Relaxed structures from a DFT study of WCl5 adsorbed on bare Ta(110)

They can include metastable forms and reference structures, such as a clean host or a free molecule. Learned potentials proposed many of the starting structures, and made any amorphous part.

A slab (Cl5Ta64W), relaxed in r2SCAN+rVV10 with the first 32 atoms held:
70
Lattice="11.4097 0 0 -3.8032 10.7572 0 0 0 28" pbc="T T F"
Ta 0.951 1.345 5
Ta 3.803 1.345 5
Ta 6.656 1.345 5
Ta 9.508 1.345 5
Ta 0 4.034 5
Ta 2.852 4.034 5
Ta 5.705 4.034 5
Ta 8.557 4.034 5
Ta -0.951 6.723 5
Ta 1.902 6.723 5
Ta 4.754 6.723 5
Ta 7.606 6.723 5
Ta -1.902 9.412 5
Ta 0.951 9.412 5
Ta 3.803 9.412 5
Ta 6.656 9.412 5
Ta 0 0 7.329
Ta 2.852 0 7.329
Ta 5.705 0 7.329
Ta 8.557 0 7.329
Ta -0.951 2.689 7.329
Ta 1.902 2.689 7.329
Ta 4.754 2.689 7.329
Ta 7.606 2.689 7.329
Ta -1.902 5.379 7.329
Ta 0.951 5.379 7.329
Ta 3.803 5.379 7.329
Ta 6.656 5.379 7.329
Ta -2.852 8.068 7.329
Ta 0 8.068 7.329
Ta 2.852 8.068 7.329
Ta 5.705 8.068 7.329
Ta 0.954 1.344 9.586
Ta 3.816 1.33 9.648
Ta 6.654 1.359 9.614
Ta 9.493 1.353 9.617
Ta -0.018 4.038 9.616
Ta 2.821 3.993 9.637
Ta -0.954 6.721 9.607
Ta 4.767 6.72 9.595
Ta -1.888 9.408 9.639
Ta 6.686 9.445 9.637
Ta 5.694 4.042 9.669
Ta 8.546 4.035 9.666
Ta 1.903 6.726 9.688
Ta 7.605 6.734 9.72
Ta 0.959 9.405 9.685
Ta 3.806 9.416 9.677
Ta 10.424 2.719 11.805
Ta 5.758 8.199 11.847
Ta 0.111 0.114 11.94
Ta 5.751 0.09 11.936
Ta 8.507 0.118 11.909
Ta 1.831 2.54 11.947
Ta 4.822 2.619 11.893
Ta 7.588 2.655 11.891
Ta 3.709 5.263 11.861
Ta -1.848 5.397 11.91
Ta 0.832 5.36 11.911
Ta -0.048 8.004 11.904
Ta -0.966 10.754 11.892
Ta 2.908 8.04 12.018
Ta -2.756 8.107 12.005
Ta 6.577 5.382 12.072
W 4.705 6.728 13.606
Cl 1.23 9.208 13.728
Cl 6.364 9.816 13.746
Cl 2.306 4.186 13.751
Cl 8.267 6.367 13.847
Cl 4.656 6.801 15.891

A slab (Cl5Ta64W), relaxed in r2SCAN+rVV10 with the first 32 atoms held:
70
Lattice="11.4097 0 0 -3.8032 10.7572 0 0 0 28" pbc="T T F"
Ta 0.951 1.345 5
Ta 3.803 1.345 5
Ta 6.656 1.345 5
Ta 9.508 1.345 5
Ta 0 4.034 5
Ta 2.852 4.034 5
Ta 5.705 4.034 5
Ta 8.557 4.034 5
Ta -0.951 6.723 5
Ta 1.902 6.723 5
Ta 4.754 6.723 5
Ta 7.606 6.723 5
Ta -1.902 9.412 5
Ta 0.951 9.412 5
Ta 3.803 9.412 5
Ta 6.656 9.412 5
Ta 0 0 7.329
Ta 2.852 0 7.329
Ta 5.705 0 7.329
Ta 8.557 0 7.329
Ta -0.951 2.689 7.329
Ta 1.902 2.689 7.329
Ta 4.754 2.689 7.329
Ta 7.606 2.689 7.329
Ta -1.902 5.379 7.329
Ta 0.951 5.379 7.329
Ta 3.803 5.379 7.329
Ta 6.656 5.379 7.329
Ta -2.852 8.068 7.329
Ta 0 8.068 7.329
Ta 2.852 8.068 7.329
Ta 5.705 8.068 7.329
Ta 9.491 1.327 9.624
Ta 0.993 1.381 9.591
Ta 3.811 1.351 9.638
Ta 6.639 1.361 9.616
Ta 2.847 4.027 9.636
Ta 5.71 4.034 9.646
Ta 8.568 4.032 9.636
Ta 1.911 6.729 9.615
Ta 4.736 6.69 9.581
Ta 0.951 9.414 9.634
Ta 6.657 9.402 9.613
Ta -0.005 4.026 9.685
Ta -0.94 6.701 9.662
Ta 7.61 6.726 9.712
Ta -1.898 9.399 9.704
Ta 3.798 9.423 9.698
Ta 0.101 0.144 11.739
Ta 7.532 2.724 11.835
Ta 5.593 7.938 11.765
Ta 5.627 0.104 11.871
Ta 1.94 2.681 11.938
Ta 4.703 2.704 11.908
Ta -1.816 5.27 11.936
Ta 3.832 5.343 11.883
Ta 1.049 5.426 11.936
Ta 0.109 7.987 11.852
Ta 2.924 0.048 11.989
Ta 8.589 0.044 12.048
Ta 10.336 2.617 11.958
Ta 6.687 5.332 11.993
Ta 2.787 8.026 11.982
Ta 8.492 8.107 12.116
W 6.634 9.496 13.53
Cl 0.046 3.999 13.744
Cl -1.113 9.033 13.809
Cl 3.054 9.78 13.794
Cl 8.245 6.192 13.857
Cl 6.639 9.497 15.815

A slab (Cl5Ta64W), relaxed in rev-vdW-DF2 with the first 32 atoms held:
70
Lattice="11.4314 0 0 -3.8105 10.7776 0 0 0 28.0532" pbc="T T F"
Ta 0.953 1.348 5.01
Ta 3.81 1.348 5.01
Ta 6.669 1.348 5.01
Ta 9.526 1.348 5.01
Ta 0 4.042 5.01
Ta 2.857 4.042 5.01
Ta 5.716 4.042 5.01
Ta 8.573 4.042 5.01
Ta -0.953 6.736 5.01
Ta 1.906 6.736 5.01
Ta 4.763 6.736 5.01
Ta 7.621 6.736 5.01
Ta -1.906 9.43 5.01
Ta 0.953 9.43 5.01
Ta 3.81 9.43 5.01
Ta 6.669 9.43 5.01
Ta 0 0 7.343
Ta 2.857 0 7.343
Ta 5.716 0 7.343
Ta 8.573 0 7.343
Ta -0.953 2.694 7.343
Ta 1.906 2.694 7.343
Ta 4.763 2.694 7.343
Ta 7.621 2.694 7.343
Ta -1.906 5.389 7.343
Ta 0.953 5.389 7.343
Ta 3.81 5.389 7.343
Ta 6.669 5.389 7.343
Ta -2.857 8.083 7.343
Ta 0 8.083 7.343
Ta 2.857 8.083 7.343
Ta 5.716 8.083 7.343
Ta 0.946 1.337 9.645
Ta 9.513 1.341 9.647
Ta 4.77 6.746 9.645
Ta 7.634 6.742 9.647
Ta -1.906 9.416 9.647
Ta 3.812 9.445 9.647
Ta 6.668 9.43 9.617
Ta 3.813 1.334 9.686
Ta 6.658 1.354 9.674
Ta -0.013 4.039 9.686
Ta 2.858 4.042 9.674
Ta 5.729 4.044 9.686
Ta 8.573 4.042 9.67
Ta -0.943 6.729 9.674
Ta 1.903 6.749 9.686
Ta 0.953 9.43 9.671
Ta 1.829 2.587 11.913
Ta 7.676 2.661 11.914
Ta 10.406 2.658 11.938
Ta 6.741 5.425 11.938
Ta 9.471 5.422 11.914
Ta 3.887 5.496 11.913
Ta -0.05 8.124 11.914
Ta 5.746 8.126 11.871
Ta 8.569 8.086 11.914
Ta 2.868 8.163 11.938
Ta -0.963 10.697 11.938
Ta 1.955 10.737 11.914
Ta 7.591 10.735 11.871
Ta 4.767 10.775 11.914
Ta 4.761 2.696 12.022
Ta 0.955 5.387 12.022
Cl 3.388 1.549 13.935
Cl 0.332 3.71 13.935
W 2.858 4.041 13.859
Cl 5.384 4.373 13.935
Cl 2.329 6.533 13.936
Cl 2.86 4.041 16.238

A slab (Cl5Ta64W), relaxed in vdW-DF2 with the first 32 atoms held:
70
Lattice="11.7143 0 0 -3.9048 11.0444 0 0 0 28.7476" pbc="T T F"
Ta 0.976 1.381 5.134
Ta 3.905 1.381 5.134
Ta 6.834 1.381 5.134
Ta 9.762 1.381 5.134
Ta 0 4.142 5.134
Ta 2.928 4.142 5.134
Ta 5.857 4.142 5.134
Ta 8.786 4.142 5.134
Ta -0.976 6.902 5.134
Ta 1.953 6.902 5.134
Ta 4.881 6.902 5.134
Ta 7.809 6.902 5.134
Ta -1.953 9.663 5.134
Ta 0.976 9.663 5.134
Ta 3.905 9.663 5.134
Ta 6.834 9.663 5.134
Ta 0 0 7.525
Ta 2.928 0 7.525
Ta 5.857 0 7.525
Ta 8.786 0 7.525
Ta -0.976 2.761 7.525
Ta 1.953 2.761 7.525
Ta 4.881 2.761 7.525
Ta 7.809 2.761 7.525
Ta -1.953 5.523 7.525
Ta 0.976 5.523 7.525
Ta 3.905 5.523 7.525
Ta 6.834 5.523 7.525
Ta -2.928 8.283 7.525
Ta 0 8.283 7.525
Ta 2.928 8.283 7.525
Ta 5.857 8.283 7.525
Ta 0.948 1.34 9.837
Ta 4.909 6.943 9.837
Ta 6.856 1.364 9.883
Ta 9.769 1.375 9.886
Ta 2.929 4.141 9.874
Ta 8.786 4.142 9.918
Ta -1 6.919 9.881
Ta 7.802 6.908 9.885
Ta -1.96 9.669 9.886
Ta 0.976 9.663 9.918
Ta 3.912 9.659 9.886
Ta 6.833 9.664 9.872
Ta 3.908 1.388 9.967
Ta 0.006 4.148 9.966
Ta 5.851 4.136 9.967
Ta 1.948 6.895 9.966
Ta 1.853 2.623 12.09
Ta 4.002 5.661 12.09
Ta 0.005 0.009 12.207
Ta 7.923 2.604 12.175
Ta 9.648 5.681 12.175
Ta -0.188 8.338 12.175
Ta 5.851 8.275 12.207
Ta 8.699 8.344 12.197
Ta 2.138 10.99 12.175
Ta 4.965 10.985 12.198
Ta 10.687 2.734 12.275
Ta 6.882 5.551 12.275
Ta 2.937 8.34 12.275
Ta -0.987 10.989 12.275
Ta 4.805 2.815 12.416
Ta 1.051 5.469 12.415
W 2.928 4.142 13.944
Cl 4.585 0.676 14.203
Cl 6.748 3.735 14.203
Cl -0.894 4.55 14.203
Cl 1.27 7.609 14.203
Cl 2.928 4.143 16.286

A slab (Cl5Ta64W), relaxed in rev-vdW-DF2 with the first 32 atoms held:
70
Lattice="11.4314 0 0 -3.8105 10.7776 0 0 0 28.0532" pbc="T T F"
Ta 0.953 1.348 5.01
Ta 3.81 1.348 5.01
Ta 6.669 1.348 5.01
Ta 9.526 1.348 5.01
Ta 0 4.042 5.01
Ta 2.857 4.042 5.01
Ta 5.716 4.042 5.01
Ta 8.573 4.042 5.01
Ta -0.953 6.736 5.01
Ta 1.906 6.736 5.01
Ta 4.763 6.736 5.01
Ta 7.621 6.736 5.01
Ta -1.906 9.43 5.01
Ta 0.953 9.43 5.01
Ta 3.81 9.43 5.01
Ta 6.669 9.43 5.01
Ta 0 0 7.343
Ta 2.857 0 7.343
Ta 5.716 0 7.343
Ta 8.573 0 7.343
Ta -0.953 2.694 7.343
Ta 1.906 2.694 7.343
Ta 4.763 2.694 7.343
Ta 7.621 2.694 7.343
Ta -1.906 5.389 7.343
Ta 0.953 5.389 7.343
Ta 3.81 5.389 7.343
Ta 6.669 5.389 7.343
Ta -2.857 8.083 7.343
Ta 0 8.083 7.343
Ta 2.857 8.083 7.343
Ta 5.716 8.083 7.343
Ta 9.511 1.336 9.647
Ta 0.998 1.377 9.608
Ta 6.654 1.363 9.642
Ta 1.911 6.737 9.632
Ta 4.742 6.703 9.602
Ta 6.667 9.426 9.63
Ta 3.818 1.354 9.655
Ta 0 4.033 9.707
Ta 2.857 4.035 9.653
Ta 5.719 4.042 9.658
Ta 8.585 4.039 9.657
Ta -0.94 6.716 9.681
Ta 7.623 6.741 9.731
Ta -1.906 9.416 9.724
Ta 0.95 9.431 9.659
Ta 3.804 9.445 9.719
Ta 0.092 0.145 11.769
Ta 5.603 7.966 11.796
Ta 5.644 0.094 11.894
Ta 4.724 2.711 11.921
Ta 7.56 2.725 11.867
Ta -1.826 5.302 11.923
Ta 3.839 5.361 11.897
Ta 0.101 7.996 11.89
Ta 2.929 0.04 11.999
Ta 1.961 2.671 11.959
Ta 10.373 2.655 11.985
Ta 6.682 5.346 11.996
Ta 1.039 5.426 11.965
Ta 2.785 8.04 11.993
Ta 8.607 0.056 12.069
Ta 8.499 8.134 12.137
W 6.64 9.52 13.575
Cl 0.367 3.777 13.792
Cl -1.128 9.056 13.847
Cl 3.069 9.794 13.825
Cl 8.254 6.194 13.871
Cl 6.645 9.528 15.87

A slab (Cl5Ta64W), relaxed in vdW-DF2 with the first 32 atoms held:
70
Lattice="11.7143 0 0 -3.9048 11.0444 0 0 0 28.7476" pbc="T T F"
Ta 0.976 1.381 5.134
Ta 3.905 1.381 5.134
Ta 6.834 1.381 5.134
Ta 9.762 1.381 5.134
Ta 0 4.142 5.134
Ta 2.928 4.142 5.134
Ta 5.857 4.142 5.134
Ta 8.786 4.142 5.134
Ta -0.976 6.902 5.134
Ta 1.953 6.902 5.134
Ta 4.881 6.902 5.134
Ta 7.809 6.902 5.134
Ta -1.953 9.663 5.134
Ta 0.976 9.663 5.134
Ta 3.905 9.663 5.134
Ta 6.834 9.663 5.134
Ta 0 0 7.525
Ta 2.928 0 7.525
Ta 5.857 0 7.525
Ta 8.786 0 7.525
Ta -0.976 2.761 7.525
Ta 1.953 2.761 7.525
Ta 4.881 2.761 7.525
Ta 7.809 2.761 7.525
Ta -1.953 5.523 7.525
Ta 0.976 5.523 7.525
Ta 3.905 5.523 7.525
Ta 6.834 5.523 7.525
Ta -2.928 8.283 7.525
Ta 0 8.283 7.525
Ta 2.928 8.283 7.525
Ta 5.857 8.283 7.525
Ta 1.029 1.411 9.835
Ta 4.857 6.868 9.833
Ta 3.915 1.385 9.895
Ta 6.822 1.397 9.873
Ta 9.754 1.372 9.889
Ta 2.929 4.134 9.89
Ta 5.859 4.145 9.895
Ta 8.796 4.136 9.891
Ta -0.962 6.881 9.913
Ta 1.955 6.902 9.875
Ta 0.977 9.664 9.908
Ta 6.832 9.66 9.865
Ta -0.003 4.133 9.955
Ta 7.809 6.91 9.978
Ta -1.954 9.652 9.97
Ta 3.9 9.675 9.963
Ta 0.093 0.15 12.063
Ta 7.744 2.784 12.149
Ta 5.738 8.165 12.09
Ta 5.801 0.121 12.181
Ta 2.026 2.71 12.238
Ta 4.838 2.78 12.208
Ta -1.869 5.435 12.18
Ta 3.948 5.505 12.176
Ta 0.103 8.166 12.175
Ta 3.012 0.051 12.292
Ta 10.621 2.733 12.284
Ta 6.832 5.475 12.284
Ta 1.065 5.556 12.266
Ta 2.844 8.223 12.288
Ta 8.845 0.073 12.352
Ta 8.672 8.36 12.43
W 6.794 9.76 13.916
Cl 0.456 3.809 14.173
Cl 8.489 6.318 14.225
Cl -1.095 9.282 14.21
Cl 3.06 10.004 14.201
Cl 6.788 9.788 16.261
